DFT results

Q: What does r²SCAN+D3(BJ) give for trigonal SnNbS2Se2 [P-3m1] (+1% biaxial strain parallel to (0001))?
A: The lattice strain Δd/d0 of the (0001) planes is -0.698 %.

Q: What does r²SCAN+D3(BJ) give for trigonal NbHf2Se2Te4 [P3m1] (+3% biaxial strain parallel to (0001))?
A: The lattice strain Δd/d0 of the (0001) planes is -1.562 %.

Q: What does DFT-r2SCAN give for trigonal discandium carbide [P-3m1] (-0.75% biaxial strain parallel to (0001))?
A: The lattice strain Δd/d0 of the (0001) planes is 0.138 %.

Task: estimate the DFT-r2SCAN result for rhombohedral In4NPSb2 [R3m] (+1.5% biaxial strain parallel to (0001)).
Answer: lattice strain Δd/d0 of the (0001) planes -0.940 %

Q: What does DFT-r2SCAN give for Zr12AlGaO2 [R-3] (+0.5% biaxial strain in the (0001) plane)?
A: The lattice strain Δd/d0 of the (0001) planes is -0.354 %.

Task: estimate the r²SCAN+rVV10 result for Sn3Te4 [R-3m] (+1.5% biaxial strain in the (0001) plane).
Answer: lattice strain Δd/d0 of the (0001) planes -1.542 %

Task: estimate the DFT-HSE06 result for CsRb2Ag3As2 [R-3m] (-4.5% biaxial strain in the (0001) plane).
Answer: lattice strain Δd/d0 of the (0001) planes 3.902 %

Task: estimate the DFT-PBEsol result for hexagonal Pd5Co [P-6m2] (+1.6% biaxial strain parallel to (0001)).
Answer: lattice strain Δd/d0 of the (0001) planes -1.369 %